Calculated properties

r²SCAN+U predicts that the (0001) surface of BaNi2(AsO4)2 (R-3) (ending in half a plane of Ba over O) has a moment within spheres of topmost atoms (Ni) of 1.71 μB.
r²SCAN+U gives the (01-12) surface of ilmenite-type MnSnO3 (R-3) (ending in O over O and Mn) a moment within spheres of topmost atoms (Mn) of 4.05 μB.
DFT (r2SCAN) gives the (010) face of BaCoN3 (C2/m) (BaCoN3 termination above BaCoN3) a moment within spheres of topmost atoms (Co) of 0.99 μB.
DFT (r2SCAN) gives the (121) surface of YbAu4 (I4/m) (ending in YbAu4 over YbAu4) a moment within spheres of topmost atoms (Yb) of 0.25 μB.
r²SCAN+U gives the (001) face of phosphophyllite (Zn2Fe(PO4)2·4H2O) (O (out of PO) termination above O, H, P (out of PO) and H) a moment within spheres of topmost atoms (Fe) of 3.39 μB.
DFT (r2SCAN) gives the (10-10) face of YbCuSi (P6_3/mmc) (a half-occupied layer of CuSi termination above a half-occupied layer of CuSi and 2 Yb) a moment within spheres of topmost atoms (Yb) of 0.19 μB.
DFT (r2SCAN) gives the (010) face of SrCaCu(PO4)2 (P-1) (O (out of SrO) termination above PO (out of CaPO2), O, CaO (out of CaPO2), O, Sr (out of SrO) and Cu) a moment within spheres of topmost atoms (Cu) of 0.55 μB.
DFT (r2SCAN) predicts that the (0001) face of MnFe3 (P6_3/mmc) (MnFe3 termination above MnFe3) has a moment within spheres of topmost atoms (Mn) of 4.15 μB and a moment within spheres of topmost atoms (Fe) of 2.70 μB.